monoclinic SrBi2O4 (space group C2/m, No. 12) was studied in r2SCAN+rVV10, where its average on-site IFC (Sr) equals 110 N/m, its average on-site IFC (Bi) equals 283 N/m and its average on-site IFC (O) equals 157 N/m. tetragonal Ra2PbO4 (space group I4/mmm, No. 139) was studied in DFT (r2SCAN), where its average on-site IFC (Ra) equals 90 N/m, its average on-site IFC (Pb) equals 336 N/m and its average on-site IFC (O) equals 106 N/m. Within DFT (r2SCAN), monoclinic Y3SbO3 (space group C2/m, No. 12) is found to have an average on-site IFC (Y) of 181 N/m, an average on-site IFC (Sb) of 93 N/m and an average on-site IFC (O) of 149 N/m. cubic holmium oxide was studied in DFT (r2SCAN), where its average on-site IFC (Ho) equals 261 N/m and its average on-site IFC (O) equals 175 N/m. EuI2 (space group P21/c) was studied in r2SCAN+rVV10, where its average on-site IFC (Eu) equals 58 N/m and its average on-site IFC (I) equals 46 N/m. Within DFT (r2SCAN), tetragonal Li2BaBe4O6 (space group P4/ncc, No. 130) is found to have an average on-site IFC (Li) of 79 N/m, an average on-site IFC (Ba) of 125 N/m, an average on-site IFC (Be) of 255 N/m and an average on-site IFC (O) of 248 N/m. monoclinic CaGe2O5 was studied in DFT (r2SCAN), where its average on-site IFC (Ca) equals 133 N/m, its average on-site IFC (Ge) equals 504 N/m and its average on-site IFC (O) equals 266 N/m. Within DFT (r2SCAN), CaCuO2 (space group Cmcm) is found to have an average on-site IFC (Ca) of 123 N/m, an average on-site IFC (Cu) of 268 N/m and an average on-site IFC (O) of 164 N/m.